First-principles data

Crystal	Case	Method	Remark	Segregation energy from its most stable site in bulk Ru (negative if bound) (most stable site) [eV]
H at the (11-22)[1-100] symmetric tilt grain boundary in hcp Ru	1.06 solute atoms per nm²	RPBE	the same calculation in r2SCAN missed its lab check	-0.10